First-principles data

An O atom (bonded to 2 In and 1 Ga; 3.14 Å from the defect) at an O vacancy with one H 2.8 Å away (charge -1; as H on metal; the missing O was bonded to 4 In; the metals nearest to the vacant site are In at 1.7 Å, In at 2.0 Å, In at 2.2 Å, In at 2.4 Å and Ga at 3.4 Å) in amorphous In-Ga-Zn oxide (In:Ga:Zn = 3:2:1) was studied in DFT-r2SCAN (remark: such values missed their lab check; a learned potential made the glass; it may ionize in a larger cell; metals trap two of the electrons, and in HSE06 such forms are almost never as stable as charge +1), where its ¹⁷O quadrupolar coupling constant C_Q equals 4.85 MHz and its quadrupolar asymmetry parameter η_Q equals 0.40.
An O atom (bonded to 1 In, 1 Ga and 2 Zn; to 1 In, 1 Ga and 1 Zn without the defect; 3.83 Å from the defect) at an O vacancy (charge +2; the missing O was bonded to 2 Ga and 1 Zn; nearest metals Ga at 1.4 Å, Zn at 2.2 Å, Ga at 2.5 Å, Zn at 2.7 Å and Zn at 2.8 Å) in amorphous In-Ga-Zn-O (In:Ga:Zn = 2:1:3) was studied in DFT-r2SCAN (remark: such values missed their lab check; a learned potential made the glass; includes a lasting rearrangement of the glass; the sign means little, as η is near 1), where its ¹⁷O quadrupolar coupling constant C_Q equals 3.13 MHz and its quadrupolar asymmetry parameter η_Q equals 0.95.
An O atom (bonded to 2 In and 1 Ga; 3.62 Å from the defect) at an O vacancy holding two H (charge +2; as one H on metal and a hydroxyl; the missing O was bonded to 3 In and 1 Ga; nearest metals Ga at 2.0 Å, In at 2.1 Å, In at 2.2 Å, In at 2.4 Å and In at 3.6 Å) in amorphous In-Ga mixed oxide with a molar In-to-Ga ratio of 3:1 was studied in LAK on r2SCAN geometries (remark: such values missed their lab check; a learned potential made the glass), where its ¹⁷O quadrupolar coupling constant C_Q equals 3.72 MHz.
Within LAK on r2SCAN geometries, an O atom (neighbours Zn at 1.87 Å (which has 3 O), Zn at 1.93 Å (4 O), Zn at 1.98 Å (4 O), Zn at 2.29 Å (4 O); 2.61 Å from the defect) at interstitial H (charge -1; as H on metal; nearest metals Zn at 1.7 Å, Zn at 1.7 Å, Ga at 2.9 Å, Zn at 3.2 Å and Zn at 3.2 Å) in amorphous Ga-Zn mixed oxide with a molar Ga-to-Zn ratio of 1:5 (remark: such values missed their lab check; a learned potential made the glass; usually not the lowest form at this charge; the sign means little, as η is near 1) is found to have a ¹⁷O quadrupolar coupling constant C_Q of 3.56 MHz and a quadrupolar asymmetry parameter η_Q of 0.94.
Within DFT-r2SCAN, an O atom (bonded to 1 In and 3 Zn; 3.60 Å from the defect) at interstitial H (charge -1; as a hydroxyl; nearest metals Zn at 2.2 Å, Zn at 2.4 Å, Zn at 2.5 Å, In at 2.7 Å and In at 2.7 Å) in amorphous In-Zn oxide (In:Zn = 1:2) (remark: such values missed their lab check; a learned potential made the glass; metals trap two of the electrons, and in HSE06 such forms are almost never as stable as charge +1; includes a lasting rearrangement of the glass) is found to have a ¹⁷O quadrupolar coupling constant C_Q of -1.79 MHz and a quadrupolar asymmetry parameter η_Q of 0.71.
Within LAK on r2SCAN geometries, an O atom (bonded to 3 In at 2.07 to 2.17 Å) in amorphous In-Ga-Zn-O (In:Ga:Zn = 3:1:1) (quenched structure 8, no defects) (remark: such values missed their lab check; a learned potential made the glass) is found to have a ¹⁷O quadrupolar coupling constant C_Q of 4.00 MHz.
Within LAK on r2SCAN geometries, an O atom (bonded to 3 In; 3.20 Å from the defect) at an O vacancy holding two H (charge 0; as two H on metals; the missing O was bonded to 3 In; nearest metals In at 2.0 Å, In at 2.3 Å, In at 2.5 Å, Zn at 2.9 Å and In at 3.4 Å) in amorphous In-Zn mixed oxide with a molar In-to-Zn ratio of 5:1 (remark: such values missed their lab check; a learned potential made the glass) is found to have a ¹⁷O quadrupolar coupling constant C_Q of 4.51 MHz.
Within DFT-r2SCAN, an O atom (bonded to 3 Ga; 2.72 Å from the defect) at an O vacancy with one H 2.9 Å away (charge -1; as H on metal; the missing O was bonded to 4 Ga; the metals nearest to the vacant site are Ga at 1.4 Å, Ga at 1.5 Å, Ga at 2.4 Å, Ga at 3.5 Å and Ga at 3.8 Å) in amorphous In-Ga oxide (In:Ga = 1:5) (remark: such values missed their lab check; a learned potential made the glass; metals trap two of the electrons, and in HSE06 such forms are almost never as stable as charge +1) is found to have a ¹⁷O quadrupolar coupling constant C_Q of 5.94 MHz and a quadrupolar asymmetry parameter η_Q of 0.35.
Within LAK on r2SCAN geometries, an O atom (bonded to 2 In, 1 Ga and 1 Zn; 2.72 Å from the defect) at two interstitial H from a split H2 (charge 0; as one H on metal and a hydroxyl; the metals nearest to either H are Zn at 1.7 Å, In at 2.1 Å, Zn at 2.5 Å, Zn at 2.5 Å and In at 2.7 Å) in a-InGaZnO₄ (cooling rate 270 K/ps) (remark: such values missed their lab check; a learned potential made the glass) is found to have a ¹⁷O quadrupolar coupling constant C_Q of -1.54 MHz.
Within LAK on r2SCAN geometries, an O atom (bonded to 2 Ga and 1 Zn; 2.27 Å from the defect) at an O vacancy holding one H (charge +1; as H on metal; the missing O was bonded to 3 Ga; nearest metals Ga at 1.8 Å, Ga at 1.8 Å, Ga at 2.0 Å, Zn at 2.9 Å and Ga at 3.0 Å) in amorphous Ga-Zn oxide (Ga:Zn = 5:1) (remark: such values missed their lab check; a learned potential made the glass) is found to have a ¹⁷O quadrupolar coupling constant C_Q of 4.57 MHz.
An O atom (bonded to 2 In and 1 Ga at 1.81 to 2.22 Å) in amorphous In-Ga mixed oxide with a molar In-to-Ga ratio of 1:2 (quenched structure 6, no defects) was studied in LAK on r2SCAN geometries (remark: such values missed their lab check; a learned potential made the glass), where its ¹⁷O quadrupolar coupling constant C_Q equals 5.22 MHz.
Within LAK on r2SCAN geometries, an O atom (bonded to 1 In, 1 Ga and 2 Zn at 1.89 to 2.14 Å) in amorphous In-Ga-Zn oxide (In:Ga:Zn = 1:1:4) (defect-free, quenched sample 5) (remark: such values missed their lab check; a learned potential made the glass) is found to have a ¹⁷O quadrupolar coupling constant C_Q of 3.59 MHz.
Within LAK on r2SCAN geometries, an O atom (bonded to 1 In and 2 Ga; 3.11 Å from the defect) at interstitial H (charge +1; as a hydroxyl; nearest metals Ga at 2.3 Å, Ga at 2.4 Å, Ga at 2.7 Å, Ga at 3.0 Å and Ga at 3.0 Å) in amorphous In-Ga-Zn-O (In:Ga:Zn = 1:4:1) (remark: such values missed their lab check; a learned potential made the glass) is found to have a ¹⁷O quadrupolar coupling constant C_Q of 2.71 MHz.
Within LAK on r2SCAN geometries, an O atom (bonded to 2 Ga and 1 Zn; 3.46 Å from the defect) at interstitial H (charge -1; as H on metal; nearest metals Ga at 1.5 Å, Zn at 2.1 Å, Ga at 2.7 Å, Zn at 2.9 Å and Ga at 3.1 Å) in amorphous Ga-Zn oxide (Ga:Zn = 1:1) (remark: such values missed their lab check; a learned potential made the glass; usually not the lowest form at this charge; includes a lasting rearrangement of the glass) is found to have a ¹⁷O quadrupolar coupling constant C_Q of 5.61 MHz.
Within HSE06 on r2SCAN geometries, an O atom (bonded to 3 In; 2.87 Å from the defect) at an O vacancy (charge +2; the missing O was bonded to 4 In and 1 Zn; nearest metals In at 2.3 Å, In at 2.3 Å, Zn at 2.4 Å, In at 2.4 Å and In at 2.5 Å) in amorphous In-Zn oxide (In:Zn = 2:1) (remark: such values missed their lab check; a learned potential made the glass; the sign means little, as η is near 1) is found to have a ¹⁷O quadrupolar coupling constant C_Q of 6.31 MHz.
An O atom (bonded to 4 In; 3.37 Å from the defect) at an O vacancy holding one H (charge +1; as H on metal; the missing O was bonded to 2 In and 2 Zn; nearest metals Zn at 1.9 Å, In at 2.1 Å, Zn at 2.6 Å, In at 3.0 Å and In at 3.6 Å) in amorphous In-Zn mixed oxide with a molar In-to-Zn ratio of 1:1 was studied in HSE06 on r2SCAN geometries (remark: such values missed their lab check; a learned potential made the glass), where its ¹⁷O quadrupolar coupling constant C_Q equals -2.67 MHz.